Computed values

Task: estimate the DFT-PBEsol result for a (101̄0) slab of Ba₃PoSe₂ [#164] (d_slab = 16.4 Å).
Answer: ionization energy 3.90 eV

Q: What does DFT (LDA) give for the S_N defect (site 4 of 6) in N₆TiVW₄ [#6] (1 in every 12 substituted) (remark: doubtful: it includes the strain energy of another functional's geometry)?
A: The substitution energy is 3.22 eV.

Q: What does DFT-PBEsol give for a film with its surfaces parallel to the (010) planes of AlNi₅ (thickness ≈ 11 Å, indexed as {110} in the underlying cubic cell)?
A: The mean density of states in a window of roughly ±0.2 eV centred on EF is 1.322 states/eV per atom, the electron spin polarization in an energy window around EF is -55.13 % and the maximum spin magnetic moment on a single atom is 0.397 μ_B.

Q: What does DFT-HSE06 give for the Ni_Pt defect in Ir₂Pt [#139] (1 in every 9 substituted) (remark: doubtful: it includes the strain energy of another functional's geometry)?
A: The substitution energy is -0.48 eV.